First-principles data

| crystal | space group | functional | result |
|---|---|---|---|
| orthorhombic Th$_{3}$SiC | No. 63 | DFT (r2SCAN) | theoretical density 10.11 g/cm^3; crystal binding energy relative to isolated atoms 6.50 eV/atom; DOS(E$_{F}$) 0.64 per eV per atom |
| tetragonal Rb$_{2}$NaRuBr$_{6}$ | No. 87 | r2SCAN+rVV10 | average volume per atom 30.1 Å³ per atom |
| tetragonal Nb$_{5}$Te$_{4}$ | No. 87 | DFT (r2SCAN) | theoretical density 8.11 g/cm^3; decomposition energy ΔE$_{d}$ (compound minus competing phases) 17 meV/atom; crystal binding energy relative to isolated atoms 5.03 eV/atom; DOS(E$_{F}$) 0.57 per eV per atom |
| AuTaN2 | P-1 | DFT (r2SCAN) | theoretical density 12.67 g/cm^3; decomposition energy ΔE$_{d}$ (compound minus competing phases) 236 meV/atom; crystal binding energy relative to isolated atoms 5.82 eV/atom |
| Cs6SbTe5O11F7 | P-1 | r2SCAN+rVV10 | average volume per atom 21.5 Å³ per atom |
| BCuIr₂(10-10) surface | No. 194 | DFT (r2SCAN) | E$_{surf}$ 2.07 J m-2 |
| tetragonal Ti$_{5}$Si$_{4}$ | No. 92 | DFT (r2SCAN) | mean formation energy of a set of vacancies 2.32 eV |
| orthorhombic NaSrPd$_{4}$Si$_{4}$ | No. 65 | DFT (r2SCAN) | E$_{form}$ -0.62 eV/atom |